When an O atom (bonded to 2 In, 1 Ga and 1 Zn; to 1 In, 1 Ga and 1 Zn without the defect; 2.49 Å from the defect) at interstitial H (charge -1; as H on metal; nearest metals In at 1.8 Å, Ga at 2.4 Å, Ga at 2.9 Å, In at 2.9 Å and Zn at 3.0 Å) in amorphous multicomponent oxide with In, Ga and Zn cations in a mole ratio of 3:2:1 is calculated with r2SCAN (remark: not checked against measurements; a learned potential made the glass; usually not the lowest form at this charge; without the cell's charged background, about 0.2 eV higher per unit of positive charge; with the core hole its sign may differ), the O 1s BE shift (initial state only) vs. mean O BE of the defect-free film is -0.20 eV and the initial-state contribution to the O 1s binding energy shift, referenced to the same atom with no defect present is -0.30 eV. We ran r2SCAN on an O atom (bonded to 3 In and 1 Ga; 3.59 Å from the defect) at an O vacancy with one H 4.4 Å away (charge +1; as H on metal; the missing O was bonded to 1 In and 2 Ga; the metals nearest to the vacant site are Ga at 2.1 Å, Ga at 2.5 Å, In at 2.7 Å, In at 3.1 Å and Ga at 3.2 Å) in amorphous In-Ga-O with In:Ga = 2:1 (remark: not checked against measurements; a learned potential made the glass; without the cell's charged background, about 0.2 eV higher per unit of positive charge; with the core hole its sign may differ) and found that its O 1s BE shift (initial state only) vs. mean O BE of the defect-free film is 0.51 eV and its initial-state contribution to the O 1s binding energy shift, referenced to the same atom with no defect present is 0.25 eV. We ran r2SCAN on an O atom (bonded to 4 In; to 3 In without the defect; 2.73 Å from the defect) at an O vacancy holding one H (charge -1; as H on metal; the missing O was bonded to 4 In; nearest metals In at 1.7 Å, In at 2.4 Å, In at 2.4 Å, In at 2.8 Å and Zn at 3.4 Å) in amorphous In-Zn-O with In:Zn = 5:1 (remark: not checked against measurements; a learned potential made the glass; metals trap two of the electrons, and in HSE06 such forms are almost never as stable as charge +1; without the cell's charged background, about 0.2 eV higher per unit of positive charge; with the core hole its sign may differ) and found that its O 1s BE shift (initial state only) vs. mean O BE of the defect-free film is 0.06 eV and its initial-state contribution to the O 1s binding energy shift, referenced to the same atom with no defect present is 0.41 eV. When an O atom (bonded to 2 Ga and 1 Zn; 3.82 Å from the defect) at interstitial H (charge -1; as a hydroxyl; nearest metals Ga at 2.3 Å, Ga at 2.5 Å, Ga at 2.6 Å, Zn at 2.7 Å and Ga at 2.9 Å) in amorphous Ga-Zn-O with Ga:Zn = 5:1 is calculated with r2SCAN (remark: not checked against measurements; a learned potential made the glass; metals trap two of the electrons; without the cell's charged background, about 0.2 eV higher per unit of positive charge; with the core hole its sign may differ), the O 1s BE shift (initial state only) vs. mean O BE of the defect-free film is -0.63 eV and the initial-state contribution to the O 1s binding energy shift, referenced to the same atom with no defect present is -0.46 eV. When an O atom (bonded to 1 In, 2 Ga and 1 Zn; to 2 Ga and 1 Zn without the defect; 3.10 Å from the defect) at an O vacancy with one H 2.3 Å away (charge -1; as H on metal; the missing O was bonded to 1 In and 2 Ga; the metals nearest to the vacant site are Ga at 1.5 Å, Zn at 1.6 Å, Zn at 2.3 Å, Ga at 2.5 Å and Ga at 3.0 Å) in amorphous-phase InGaZnO4 is calculated with r2SCAN (remark: not checked against measurements; a learned potential made the glass; metals trap two of the electrons, and in HSE06 such forms are almost never as stable as charge +1; without the cell's charged background, about 0.2 eV higher per unit of positive charge; with the core hole its sign may differ), the O 1s BE shift (initial state only) vs. mean O BE of the defect-free film is 0.77 eV and the initial-state contribution to the O 1s binding energy shift, referenced to the same atom with no defect present is 0.56 eV. We ran r2SCAN on an O atom (bonded to 3 In and 1 Zn; 3.53 Å from the defect) at interstitial H (charge -1; as a hydroxyl; nearest metals Zn at 2.3 Å, Zn at 2.4 Å, Zn at 2.7 Å, In at 2.7 Å and In at 3.0 Å) in amorphous In-Zn oxide (In:Zn = 2:1) (remark: not checked against measurements; a learned potential made the glass; it may ionize in a larger cell; metals trap two of the electrons, and in HSE06 such forms are almost never as stable as charge +1; without the cell's charged background, about 0.2 eV higher per unit of positive charge; with the core hole its sign may differ) and found that its O 1s BE shift (initial state only) vs. mean O BE of the defect-free film is 0.54 eV and its initial-state contribution to the O 1s binding energy shift, referenced to the same atom with no defect present is 0.31 eV. We ran r2SCAN on an O atom (bonded to 1 Ga and 2 Zn; 3.77 Å from the defect) at interstitial H (charge -1; as H on metal; nearest metals Zn at 1.6 Å, Zn at 2.0 Å, Zn at 3.2 Å, Ga at 3.2 Å and Zn at 3.5 Å) in amorphous Ga-Zn-O with Ga:Zn = 1:1 (remark: not checked against measurements; a learned potential made the glass; usually not the lowest form at this charge; without the cell's charged background, about 0.2 eV higher per unit of positive charge; with the core hole its sign may differ) and found that its O 1s BE shift (initial state only) vs. mean O BE of the defect-free film is -0.37 eV and its initial-state contribution to the O 1s binding energy shift, referenced to the same atom with no defect present is -0.03 eV. When an O atom (bonded to 4 Zn; 3.10 Å from the defect) at an O vacancy (charge 0; the missing O was bonded to 4 Zn; nearest metals Zn at 1.4 Å, Zn at 1.6 Å, Zn at 1.7 Å, Zn at 2.3 Å and Zn at 3.1 Å) in amorphous In-Zn-O with In:Zn = 1:2 is calculated with r2SCAN (remark: not checked against measurements; a learned potential made the glass; with the core hole its sign may differ), the O 1s BE shift (initial state only) vs. mean O BE of the defect-free film is 0.09 eV and the initial-state contribution to the O 1s binding energy shift, referenced to the same atom with no defect present is 0.16 eV. We ran r2SCAN on an O atom (bonded to 3 In; 3.91 Å from the defect) at an O vacancy holding one H (charge -1; as H on metal; the missing O was bonded to 3 In and 1 Ga; nearest metals In at 1.8 Å, Ga at 1.9 Å, In at 2.4 Å, In at 2.8 Å and In at 3.4 Å) in amorphous multicomponent oxide with In, Ga and Zn cations in a mole ratio of 10:1:1 (remark: not checked against measurements; a learned potential made the glass; it may ionize in a larger cell; metals trap two of the electrons, and in HSE06 such forms are almost never as stable as charge +1; without the cell's charged background, about 0.2 eV higher per unit of positive charge; with the core hole its sign may differ) and found that its O 1s BE shift (initial state only) vs. mean O BE of the defect-free film is -0.51 eV and its initial-state contribution to the O 1s binding energy shift, referenced to the same atom with no defect present is 0.06 eV. We ran r2SCAN on an O atom (bonded to 2 Ga and 1 Zn; 2.80 Å from the defect) at an O vacancy (charge +2; the missing O was bonded to 2 Ga and 1 Zn; nearest metals Ga at 1.8 Å, Zn at 2.3 Å, Ga at 2.4 Å, Ga at 3.1 Å and Ga at 3.1 Å) in amorphous Ga-Zn-O with Ga:Zn = 2:1 (remark: not checked against measurements; a learned potential made the glass; without the cell's charged background, about 0.2 eV higher per unit of positive charge; with the core hole its sign may differ) and found that its O 1s BE shift (initial state only) vs. mean O BE of the defect-free film is 0.44 eV and its initial-state contribution to the O 1s binding energy shift, referenced to the same atom with no defect present is 0.09 eV. When an O atom (bonded to 1 In and 2 Ga; 2.70 Å from the defect) at interstitial H (charge +1; as a hydroxyl; nearest metals Ga at 2.4 Å, Ga at 2.5 Å, Ga at 2.7 Å, Ga at 2.7 Å and In at 3.5 Å) in amorphous In-Ga-O with In:Ga = 1:5 is calculated with r2SCAN (remark: not checked against measurements; a learned potential made the glass; includes a lasting rearrangement of the glass; without the cell's charged background, about 0.2 eV higher per unit of positive charge; with the core hole its sign may differ), the O 1s BE shift (initial state only) vs. mean O BE of the defect-free film is 0.10 eV and the initial-state contribution to the O 1s binding energy shift, referenced to the same atom with no defect present is 0.06 eV. When an O atom (neighbours In at 2.15 Å (which has 6 O), In at 2.15 Å (6 O), In at 2.18 Å (5 O), In at 2.19 Å (5 O); 2.98 Å from the defect) at an O vacancy holding one H (charge +1; as H on metal; the missing O was bonded to 2 In and 2 Zn; nearest metals Zn at 2.0 Å, In at 2.3 Å, In at 2.3 Å, Zn at 3.0 Å and Zn at 3.1 Å) in amorphous multicomponent oxide with In, Ga and Zn cations in a mole ratio of 2:1:3 is calculated with r2SCAN (remark: not checked against measurements; a learned potential made the glass; without the cell's charged background, about 0.2 eV higher per unit of positive charge; with the core hole its sign may differ), the O 1s BE shift (initial state only) vs. mean O BE of the defect-free film is 0.62 eV and the initial-state contribution to the O 1s binding energy shift, referenced to the same atom with no defect present is 0.47 eV. When an O atom (bonded to 1 In and 3 Zn; 2.75 Å from the defect) at an O vacancy (charge +2; the missing O was bonded to 2 In and 2 Zn; nearest metals Zn at 2.1 Å, Zn at 2.5 Å, In at 2.5 Å, Zn at 2.9 Å and In at 2.9 Å) in amorphous In-Zn-O with In:Zn = 1:3 is calculated with r2SCAN (remark: not checked against measurements; a learned potential made the glass; includes a lasting rearrangement of the glass; without the cell's charged background, about 0.2 eV higher per unit of positive charge; with the core hole its sign may differ), the O 1s BE shift (initial state only) vs. mean O BE of the defect-free film is 0.29 eV and the initial-state contribution to the O 1s binding energy shift, referenced to the same atom with no defect present is 0.38 eV. When an O atom (bonded to 2 Ga and 1 Zn; 3.43 Å from the defect) at an O vacancy holding one H (charge -1; as H on metal; the missing O was bonded to 2 In, 1 Ga and 1 Zn; nearest metals Ga at 2.1 Å, In at 2.2 Å, Zn at 2.2 Å, In at 2.4 Å and Zn at 3.2 Å) in amorphous multicomponent oxide with In, Ga and Zn cations in a mole ratio of 1:3:2 is calculated with r2SCAN (remark: not checked against measurements; a learned potential made the glass; it may ionize in a larger cell; metals trap two of the electrons, and in HSE06 such forms are almost never as stable as charge +1; without the cell's charged background, about 0.2 eV higher per unit of positive charge; with the core hole its sign may differ), the O 1s BE shift (initial state only) vs. mean O BE of the defect-free film is -0.03 eV and the initial-state contribution to the O 1s binding energy shift, referenced to the same atom with no defect present is -0.35 eV. We ran r2SCAN on an O atom (bonded to 2 Ga and 1 Zn; 3.32 Å from the defect) at an O vacancy (charge +2; the missing O was bonded to 1 In, 1 Ga and 1 Zn; nearest metals Ga at 2.4 Å, Zn at 2.6 Å, In at 2.6 Å, Ga at 2.8 Å and Ga at 2.9 Å) in amorphous multicomponent oxide with In, Ga and Zn cations in a mole ratio of 1:4:1 (remark: not checked against measurements; a learned potential made the glass; without the cell's charged background, about 0.2 eV higher per unit of positive charge; with the core hole its sign may differ) and found that its O 1s BE shift (initial state only) vs. mean O BE of the defect-free film is 0.79 eV and its initial-state contribution to the O 1s binding energy shift, referenced to the same atom with no defect present is 0.54 eV. We ran r2SCAN on an O atom (bonded to 3 Ga; 2.39 Å from the defect) at an O vacancy (charge +2; the missing O was bonded to 3 Ga; nearest metals Ga at 1.9 Å, Ga at 2.2 Å, Ga at 2.9 Å, Ga at 3.0 Å and Ga at 3.2 Å) in amorphous-phase Ga2O3 (remark: not checked against measurements; a learned potential made the glass; includes a lasting rearrangement of the glass; without the cell's charged background, about 0.2 eV higher per unit of positive charge; with the core hole its sign may differ) and found that its O 1s BE shift (initial state only) vs. mean O BE of the defect-free film is 0.97 eV and its initial-state contribution to the O 1s binding energy shift, referenced to the same atom with no defect present is 0.49 eV.